DFT results

Compound & Symmetry & System & Method & Cell volume per atom [Å^3/atom] \\
\hline
In2PSb & R3m & - & MACE-MPA-0 (machine-learned potential) & 31 \\
Mg$_{2}$ZnO$_{3}$ & No. 164 & -1% uniaxial strain along [0001] & rigid-ion Morse (force field) & 9 \\
Ge$_{2}$SbGaTe$_{5}$ & No. 156 & -1.6% biaxial strain in the (0001) plane & rev-vdW-DF2 & 28 \\
LiCu$_{3}$O$_{2}$ & No. 166 & - & SevenNet-l3i5 (machine-learned potential) & 13 \\
TaWN2 & Cm & +0.8% biaxial strain in the (001) plane & MACE-MPA-0 (machine-learned potential) & 12 \\
NiPt & No. 221 & at 1.5 GPa & MACE-MPA-0 (machine-learned potential) & 13 \\
MgZrO$_{3}$ & No. 99 & - & MACE-MPA-0+D3(BJ) (machine-learned potential) & 15 \\
BiSb$_{3}$Te$_{6}$ & No. 160 & - & PBE+D3(BJ) & 32 \\